Simulation summary

Crystal & Case & Functional & Remark & Result \\
\hline
a free-standing (011) film of 12 cation layers cut from polar orthorhombic (Pca21) ZrO2 & polar axis c, bare, faces named by its polarization as cut & r²SCAN+rVV10 & not checked against measurements; the film left that phase as it relaxed, and what it became depends on the search & avg. bond length (cation layer no. 1 from the +P surface) 2.118 Å; avg. bond length (cation layer no. 2 from the +P surface) 2.145 Å; avg. bond length (cation layer no. 3 from the +P surface) 2.123 Å; avg. bond length (cation layer no. 4 from the +P surface) 2.135 Å; avg. bond length (cation layer no. 5 from the +P surface) 2.128 Å; avg. bond length (cation layer no. 6 from the +P surface) 2.131 Å \\
unsupported 6-cation-layer Hf₀.₅Zr₀.₅O₂ (010) slab cleaved from the antipolar Pbca phase & Miller indices referred to a 10.0 × 5.2 × 5.1 Å cell, alternating Hf and Zr planes, 5 H₂O adsorbed per 51 Å² cell on each surface & r²SCAN+rVV10 & not checked against measurements; some molecules are loosely bound and turn easily; sensitive to the arrangement of H & ⟨d_bond⟩ in cation layer 1 from the higher-E_vac face 2.139 Å; ⟨d_bond⟩ in cation layer 2 from the higher-E_vac face 2.142 Å; ⟨d_bond⟩ in cation layer 3 from the higher-E_vac face 2.142 Å; ⟨d_bond⟩ in cation layer 4 from the higher-E_vac face 2.142 Å; ⟨d_bond⟩ in cation layer 5 from the higher-E_vac face 2.142 Å; ⟨d_bond⟩ in cation layer 6 from the higher-E_vac face 2.138 Å \\